Calculated properties

[HSE06+D3(BJ)] carbon ditelluride (CTe2) [Cmce], pressurized to 1.5 GPa: average DOS within approximately ±0.2 eV of the Fermi level = 0.070 states/eV per atom
[PET-OMat-S+D3(BJ) (machine-learned potential)] Al1 Ga1 Se3 [Cmc21], -1% uniaxial deformation along [001]: V/N = 23.1 Å^3/atom
[PBEsol] Co2 Fe5 Ni1 [F222]: heat of formation = 0.08 eV/atom
[M05] As5 B1 Ga2 In2 [Cm]: calculated minimum vertical band gap = 1.594 eV